First-principles data

| Formula | Symmetry | Case | Functional | Remark | Result |
|---|---|---|---|---|---|
| baddeleyite-type HfO2 | - | C interstitial defect, M_tot = 0 μ_B at q = 0, M_tot = 1 μ_B at q = -1, metastable state at q = -1 | DD-r2SCAN | a lower electronic state was found; one charge is never the lowest (negative U); the host also self-traps holes; such values missed their lab check | Eem^vert (h⁺ capture, initial q = -1) 2.82 eV; vertical hole photoionization energy of the defect in charge state 0 6.57 eV |
| beta-Si3N4 | - | Y on the Si site, overall spin moment 1 μB when the defect charge is 0, 0 μB when it is -1 | HISS | such values missed their lab check | vertical emission energy for radiative electron capture at charge state 0 4.58 eV; vertical defect-to-conduction-band transition energy, initial charge -1 6.43 eV; Eem^vert (h⁺ capture, initial q = -1) 0.20 eV; vertical hole photoionization energy of the defect in charge state 0 2.04 eV |
| 4H-SiC | - | Be on the C site, at the k site of C, total magnetic moment 0 μ_B for q = +4 and 1 μ_B for q = +3 | DD-r2SCAN | it has rearranged away from the named sites; an unsure charge correction; such values missed their lab check | vertical emission energy for radiative electron capture at charge state +4 2.17 eV; vertical defect-to-conduction-band transition energy, initial charge +3 3.25 eV; Eem^vert (h⁺ capture, initial q = +3) 0.25 eV; vertical hole photoionization energy of the defect in charge state +4 1.34 eV |
| diamond cubic Si | Fd-3m | Ge on Si's site next to interstitial H, net spin 1 μB at charge 0 and 0 μB at charge -1, in a metastable form at charge 0 | HISS | one charge is never the lowest (negative U); such values missed their lab check | vertical emission energy for radiative electron capture at charge state 0 0.63 eV; vertical defect-to-conduction-band transition energy, initial charge -1 0.95 eV; Eem^vert (h⁺ capture, initial q = -1) 0.47 eV; vertical hole photoionization energy of the defect in charge state 0 0.79 eV |